interfacial N dangling bond backed by three Ga, with H added, in Si3N4 on the polar faces of GaN, 1.1 Å into the GaN from interface 2, the N face, (000-1), of GaN against Si3N4 by HSE06 (remark: one site in one model; a lower structure may be missing; not checked against measurements) -> binding energy of H relative to an interstitial H 4.9 Å into the GaN, EF at the VBM of GaN (positive = bound) 1.18 eV, Eb (positive = bound) vs. H_i at 4.9 Å depth in GaN, EF = (EV + EC)/2 of GaN 2.59 eV, H binding energy, interstitial reference 4.9 Å into the GaN (positive = bound), n-type limit with EF at the GaN CBM 2.59 eV